| compound | space group | theory | shear modulus (Hill average) [GPa] | Young's modulus (Hill average) [GPa] | elastic constant C11 [GPa] | elastic constant C12 [GPa] | elastic constant C44 [GPa] |
|---|---|---|---|---|---|---|---|
| LiNbOsGe | F-43m | DFT (PBEsol) | 86.96 | 227.2 | 262.2 | 162.5 | 126.2 |